formula, space group, functional, constant-volume specific heat capacity at 298 K [kJ/(kg K)]
Lu2GeO5, P21/c, r2SCAN, 0.304
BaNiCr2O8, R-3, r2SCAN+U, 0.510
FeSi4P4, P1, r2SCAN, 0.613
olivine-type lithium magnesium phosphate, -, r2SCAN, 0.912
ordered Ba0.5Sr0.5CuO2, Amm2, r2SCAN, 0.409
Na2PtSe2, Cmc21, r2SCAN, 0.299
InYTeO6, P-31c, r2SCAN, 0.395
ordered BaSe0.75S0.25, R-3m, r2SCAN+rVV10, 0.238
Li4Y3BiSe8, R-3m, r2SCAN, 0.337
MgCa2Se3, Immm, r2SCAN, 0.417
CuSr2BaF8, P-1, r2SCAN, 0.508
Ni2MgAsO6, P1, r2SCAN+U, 0.572
NaHSO4·H2O, Cc, r2SCAN, 1.02
UNa2O2Se2, C2/m, r2SCAN, 0.330
Pu3BiNa4S8, R-3m, r2SCAN, 0.293
TiCsF4, P4/nmm, r2SCAN+U, 0.506